First-principles data

## HfSiTe4 (space group Cmc21)
r²SCAN+rVV10 results
bulk elastic modulus: 30 GPa

## NbRhPt4 (space group C2/m)
DFT-r2SCAN results
bulk elastic modulus: 272 GPa

## GGG (GGG)
DFT-r2SCAN results
bulk elastic modulus: 173 GPa
expt.: bulk modulus 171.9 GPa (garnet, single crystal, 298 K, Hill average of single-crystal constants, adiabatic, ultrasonic pulse)

## CaRh2O4 (space group Pnma)
DFT-r2SCAN results
bulk elastic modulus: 203 GPa

## (N2H6)(C2O2N8) (space group P-1)
r²SCAN+rVV10 results
bulk elastic modulus: 24 GPa

## Cu2C3N3H3I2 (space group Cmc21)
DFT-r2SCAN results
bulk elastic modulus: 17 GPa

## La2AsSe (space group R-3m)
r²SCAN+rVV10 results
bulk elastic modulus: 73 GPa

## Ba2Sr2Zn (space group I4/mmm)
DFT-r2SCAN results
bulk elastic modulus: 14 GPa

## Ca2Ir4Ge3Sb (space group P-4m2)
DFT-r2SCAN results
bulk elastic modulus: 143 GPa

## La2IrAg (space group P21/m)
DFT-r2SCAN results
bulk elastic modulus: 55 GPa

## ScNbMn4 (space group R3m)
DFT-r2SCAN results
bulk elastic modulus: 68 GPa

## Ca3Rh2Zn4 (space group C2/m)
DFT-r2SCAN results
bulk elastic modulus: 56 GPa

## TiAu6In (space group C2/m)
DFT-r2SCAN results
bulk elastic modulus: 140 GPa

## Cu3Cr8SnS16 (space group R3m)
DFT-r2SCAN results
bulk elastic modulus: 93 GPa

## Y2AgS (space group Cmcm)
DFT-r2SCAN results
bulk elastic modulus: 82 GPa

## La2Rh4IrB4 (space group Fmmm)
DFT-r2SCAN results
bulk elastic modulus: 196 GPa

## LaAgGa3 (space group I-4m2)
DFT-r2SCAN results
bulk elastic modulus: 82 GPa

## Mo6Co7 mu phase
DFT-r2SCAN results
bulk elastic modulus: 236 GPa

## Hg2CdTe2Se (space group Cmc21)
r²SCAN+rVV10 results
bulk elastic modulus: 46 GPa

## Y3In5S12 (space group P21/m)
DFT-r2SCAN results
bulk elastic modulus: 64 GPa

## Y3Mg2 (space group P4/mmm)
DFT-r2SCAN results
bulk elastic modulus: 43 GPa

## CaRh2GeP (space group I4mm)
DFT-r2SCAN results
bulk elastic modulus: 123 GPa

## SrBi2ScO6 (space group R3)
DFT-r2SCAN results
bulk elastic modulus: 111 GPa

## SrMnSi (space group P4/nmm)
DFT-r2SCAN results
bulk elastic modulus: 47 GPa